Crystal & Space group & System & Functional & Remark & Result & expt. \\
\hline
orthorhombic ordered La2Cu4GeSb0.5P2.5 & Fmm2 & - & DFT (PBEsol) & - & DOS within ~0.4 eV of EF 0.207 states/eV per atom; mixing enthalpy with respect to P-4m2 La2Cu4GeSb3 and P-4m2 La2Cu4GeP3 4.859 meV/atom & - \\
orthorhombic Au6Ag5Cu & Immm & neutral Au vacancy (next to 6 Ag, 4 Au and 2 Cu), 36-atom host supercell, chemical potentials taken from the elemental phases & MACE-MPA-0 (machine-learned potential) & - & formation energy 0.81 eV & - \\
chalcopyrite CuInTe2 & - & Li-on-Cu substitution, 1 out of 8 & HSE06 hybrid DFT & - & calculated largest Eg near the Fermi energy 1.163 eV; calculated E_gap (HOMO-LUMO) 1.163 eV & undoped CuInTe2 (chalcopyrite, I-42d): band gap 0.98 eV \\
Mn2Zn5 & C2/c & (110) surface, 8.6 Å film & DFT (PBEsol) & not the ground state & DOS within ~0.2 eV of EF 0.617 states/eV per atom; largest on-site spin moment 3.190 Bohr magnetons & - \\
SiSn & Pmm2 & neutral O interstitial, 24-atom cell, Si-rich & SevenNet-0 (machine-learned potential) & doubtful: it relaxed to a cell whose proportions differ from the given one's by over 8% & formation energy -2.91 eV & - \\
Sn2GeSiO8 & Imm2 & (100) surface, 9.7 Å film & DFT (PBEsol) & - & surface energy per unit area 0.99 J/m^2 & - \\
orthorhombic Ca2NiCuSn4 & Amm2 & (010) face, 4.4-Å-thick slab & r2SCAN meta-GGA & - & average distance from each atom to its closest neighbor 2.663 Å; geometric slab thickness excluding atomic radii 3.105 Å; shortest nearest-neighbor distance 2.474 Å & - \\
tetragonal HfTi2Zn3 & P4/mmm & neutral Zn vacancy (next to 8 Ti and 6 Zn), 24-atom host supercell, chemical potentials taken from the elemental phases & HSE06 hybrid DFT & doubtful: it includes the strain energy of another functional's geometry & formation energy 2.06 eV & - \\
tetragonal Ti4AuZn & P4/mmm & - & r²SCAN+SOC & - & DOS within ~0.4 eV of EF 0.690 states/eV per atom & - \\
rhombohedral Sc2N & R-3m & - & SevenNet-0 (machine-learned potential) & - & elastic tensor component C44 25.83 GPa; νH 0.357; longitudinal sound velocity vl (polycrystalline) 7.843 km s⁻¹; isotropic aggregate VS 3.703 km s⁻¹; θD from elastic constants 490.2 K & - \\
orthorhombic Ba5ZnIn2 & Pbam & - & r²SCAN+SOC & - & DOS within ~0.4 eV of EF 0.882 states/eV per atom & - \\
Ti3CrN4 & Cmmm & - & DFT (PBEsol) & - & calculated energy band gap 0.00 eV & - \\